β-MoNi4 by PBEsol -> density of states within about 0.2 eV of the Fermi level 1.031 states/eV per atom
orthorhombic RhV (space group No. 65) by AM05 -> energy of formation -0.38 eV/atom
monoclinic FeV (space group No. 11) by r²SCAN (remark: not the ground state; doubtful: the cells may differ in a second way, such as a distortion that only some of them made, so their differences needn't come from the stated change) -> lowest optical phonon at the zone centre (negative if imaginary) 168.4 cm⁻¹
Ag2AsS3 (space group Imm2), -4.5% biaxial strain in the (100) plane by LDA -> mean in-plane stress, positive in tension -3.795 GPa